DFT results

LiAgSe (P63/mmc)
functional: PBEsol
remark: doubtful: the cell is unstable against strain in DFT
elastic stiffness coefficient c11: 75.88 GPa
elastic stiffness coefficient c12: 109.9 GPa
elastic stiffness coefficient c13: 31.38 GPa
elastic stiffness coefficient c33: 40.10 GPa
elastic stiffness coefficient c44: 5.79 GPa

BaSrCoNiO6 (F-43m)
functional: r²SCAN
remark: doubtful
elastic stiffness coefficient c11: 81.31 GPa
elastic stiffness coefficient c12: 188.6 GPa
elastic stiffness coefficient c44: 106.8 GPa